Simulation summary

With LDA, we obtain for a neutral Ge-on-Si antisite (Ge(Si)) (site 4 of 4) in Ge₇Si₄C (Cm, #8) (36-site supercell) a density of states within about 0.4 eV of the Fermi level of 0.078 states/eV per atom.
With PBEsol, we obtain for a freestanding sheet of Hf₃ZrTiSe₉Cl (dopants far apart) a density of states within about 0.4 eV of the Fermi level of 0.349 states/eV per atom and an interaction energy of the pair (negative for attraction) of 0.127 eV.
Calculations on a neutral O interstitial in Y3ZnAl2 (P4/mmm) (24-atom cell) with MVS yield a density of states within about 0.4 eV of the Fermi level of 0.398 states/eV per atom.
With r2SCAN+rVV10, we obtain for P substituting for S (4-fold site) in SnS (Amm2) (1 in 12) a density of states within about 0.4 eV of the Fermi level of 0.212 states/eV per atom.